α-CuMoO4, temperature: 300 by Boltzmann equation in the hybrid HSE06 -> mean fractional phonon linewidth ⟨Γ/ω⟩ at room temperature from HSE06 5.9 %, relative coherence contribution to the lattice thermal conductivity at room temperature (HSE06) 41 %
monoclinic copper zinc fluoride (CuZnF4) (C2/m, no. 12), temperature: 300 by Boltzmann equation in the hybrid HSE06 -> mean fractional phonon linewidth ⟨Γ/ω⟩ at room temperature from HSE06 3.7 %, ratio of coherences' conductivity κ_C to total lattice thermal conductivity at room temperature (Boltzmann equation, HSE06) 7.60 %